First-principles data

| Formula | Space group | Functional | Remark | net magnetic moment μ [μ_B/atom] |
|---|---|---|---|---|
| LuV21Te22Se17S3 | Cm | DFT-r2SCAN | the magnetic order is undecided | 0.47 |